compound; symmetry; functional; unscreened plasma energy of free electrons [eV]; least unscreened plasma energy over polarisations [eV]; lowest plasmon [eV]; plasmonic quality −ε1/ε2 at 633 nm; sunlight absorbed by an opaque piece [%]; daylight through a 10 nm film [%]
La3Ir2Ga3; Cmcm; DFT-r2SCAN; 3.24; 2.81; 13.17; 0.06; 41; 25